Simulation summary

| formula | space group | case | functional | remark | result |
|---|---|---|---|---|---|
| AgCu19 | P-1, No. 2 | - | r²SCAN+SOC | - | average DOS within approximately ±0.4 eV of the Fermi level 0.282 states/eV per atom |
| TiO | P-62m, No. 189 | Cr incorporated on the Ti sublattice (3-fold site), 1 in every 18 substituted | r2SCAN | - | average DOS within approximately ±0.4 eV of the Fermi level 0.230 states/eV per atom; spin polarisation near the Fermi level 28.12 %; total magnetic moment per cell 2.261 Bohr magnetons |
| Fe8Pt6CoPd | P-1, No. 2 | - | PBEsol | - | average DOS within approximately ±0.4 eV of the Fermi level 0.886 states/eV per atom; spin polarisation near the Fermi level -28.08 %; maximum local spin moment 2.887 Bohr magnetons; mixing enthalpy with respect to C2/m Fe4Pt3Co and C2/m Fe4Pt3Pd 1.999 meV/atom |
| LaAgZn2 | Fm-3m | Sn substituting for Zn, 1 in 16 | PBEsol | - | average DOS within approximately ±0.4 eV of the Fermi level 0.423 states/eV per atom |
| BaMn2PAs | I4mm, No. 107 | Te incorporated on the As sublattice, 1 in every 5 substituted | LDA | doubtful: the cells may be in different spin or electronic states, so their differences needn't come from the stated change | average DOS within approximately ±0.4 eV of the Fermi level 1.006 states/eV per atom |
| TiHf2C2N | P3m1, No. 156 | neutral Ti-site vacancy, periodic cell with 24 atoms | r²SCAN+SOC | - | average DOS within approximately ±0.4 eV of the Fermi level 0.211 states/eV per atom |
| K2NbCl6 | P4/mnc | Br substituting for Cl (1-fold site), 1 in 24 | rMS-RPBEl | - | average DOS within approximately ±0.4 eV of the Fermi level 0.820 states/eV per atom |
| V4Mo3 | R-3m, No. 166 | neutral vanadium-site vacancy (site 1 of 2), periodic cell with 28 atoms | HSE06 | - | average DOS within approximately ±0.4 eV of the Fermi level 0.727 states/eV per atom |
| Ir2CoNiAl4 | P4/mmm, No. 123 | Fe incorporated on the Ni sublattice, 1 in every 4 substituted | r²SCAN+rVV10 | - | average DOS within approximately ±0.4 eV of the Fermi level 0.265 states/eV per atom; spin polarisation near the Fermi level 31.34 %; total magnetic moment per cell 3.561 Bohr magnetons; maximum local spin moment 1.002 Bohr magnetons |
| Mo2Ir3Pt3 | Pm, No. 6 | - | revTPSS | - | average DOS within approximately ±0.4 eV of the Fermi level 0.994 states/eV per atom |
| SnSi5 | Cmc21 | neutral Si vacancy (site 3 of 5), 36-atom cell | PBEsol | doubtful: a label or description may not fit the structure that was computed | average DOS within approximately ±0.4 eV of the Fermi level 0.200 states/eV per atom |
| CaPtIn5 | P4/mmm, No. 123 | Cd incorporated on the In sublattice (11-fold site), 1 in every 20 substituted | r²SCAN+SOC | - | average DOS within approximately ±0.4 eV of the Fermi level 0.307 states/eV per atom |
| Ag2Sn | P-62m, No. 189 | neutral Ag-site vacancy (13-fold site), periodic cell with 27 atoms | HISS | - | average DOS within approximately ±0.4 eV of the Fermi level 0.264 states/eV per atom |
| Cs2NbClI5 | I4mm, No. 107 | K incorporated on the Cs sublattice, doped with 12.5% potassium | HSE06 | - | average DOS within approximately ±0.4 eV of the Fermi level 0.333 states/eV per atom |
| RuIrNi2Al4 | R-3m | Pt substituting for Ir, 1 in 4 | r²SCAN-L | - | average DOS within approximately ±0.4 eV of the Fermi level 0.487 states/eV per atom |
| Ta2Mo5 | R-3m, No. 166 | - | r²SCAN+SOC | - | average DOS within approximately ±0.4 eV of the Fermi level 0.459 states/eV per atom |
| La2Cr2CSi2 | I4/mmm | Sb substituting for Si, 10% Sb | vdW-DF-cx | - | average DOS within approximately ±0.4 eV of the Fermi level 0.891 states/eV per atom |
| Pt3Pd3GeSi2 | P3, No. 143 | neutral O in an interstitial position, periodic cell with 27 atoms | LDA | - | average DOS within approximately ±0.4 eV of the Fermi level 0.305 states/eV per atom |
| V3Ni5 | Pbam | - | BEEF-vdW | - | average DOS within approximately ±0.4 eV of the Fermi level 1.070 states/eV per atom |
| Ta2TiSiC4 | P3m1, No. 156 | Bi incorporated on the Ta sublattice (site 1 of 2), 1 in every 8 substituted | r2SCAN | - | average DOS within approximately ±0.4 eV of the Fermi level 0.327 states/eV per atom |
| Y8SiTe3Se3 | R-3m | neutral Se-on-Te antisite, 30-atom cell | PBEsol | - | average DOS within approximately ±0.4 eV of the Fermi level 0.463 states/eV per atom |
| NiAu2In | P4/mmm, No. 123 | Pt incorporated on the Au sublattice, 1 in every 16 substituted | LDA | - | average DOS within approximately ±0.4 eV of the Fermi level 0.467 states/eV per atom |
| Sn4As3S | Cmmm, No. 65 | neutral Sn-on-As antisite defect (site 1 of 2), periodic cell with 32 atoms | LDA | - | average DOS within approximately ±0.4 eV of the Fermi level 0.423 states/eV per atom |
| Ca2Ga2Al5 | P4/mmm, No. 123 | - | r²SCAN+SOC | - | average DOS within approximately ±0.4 eV of the Fermi level 0.305 states/eV per atom |